DFT results

the reaction CH3CH2I* → CH2CH2I* + H* on Rh(111) precovered with 1.9 (EtCp) per nm², 1.57 nm² cell
functional: rev-vdW-DF2
remark: this method missed its lab check on clean surfaces' barriers; the barrier may be too high, as the path starts above the reactants' lowest state; only an estimate, as no saddle converged; a reactant or product has no intact minimum; the clean surface's cell may differ in width; further bonds break past the saddle
change in transition-state energy from the clean surface, with both energies relative to the gas: 1.01 eV

MoF6(ads) → MoF5(ads) + F(ads) on Mo(110) at an O precoverage of 10.7 nm⁻², A = 1.12 nm²
functional: r²SCAN+rVV10//rev-vdW-DF2
remark: the same calculation in rev-vdW-DF2 missed its lab check on clean surfaces' barriers; the layer has a lower arrangement that the search missed; the layer rearranges into a higher form than its reference, and a lower one may exist; the clean surface's value is doubtful
change in transition-state energy from the clean surface, with both energies relative to the gas: 0.95 eV

the reaction H2O* + F* → HF* + OH* on Ru(0001) precovered with 11.8 F per nm², 1.02 nm² cell
functional: optB88-vdW//rev-vdW-DF2
remark: the same calculation in rev-vdW-DF2 missed its lab check on clean surfaces' barriers; it binds differently on the clean surface
change in transition-state energy from the clean surface, with both energies relative to the gas: 0.81 eV

CH3OH* decomposition into CH3* and OH* on the Ir(211) surface carrying 1.6 acac groups per nm², 1.82 nm² cell, acac: acetylacetonate
functional: rev-vdW-DF2
remark: this method missed its lab check on clean surfaces' barriers; the layer has a lower arrangement that the search missed; the barrier may be too high, as the path starts above the reactants' lowest state; the search may have missed a lower arrangement of the layer; the clean surface's cell may differ in width
change in transition-state energy from the clean surface, with both energies relative to the gas: 0.14 eV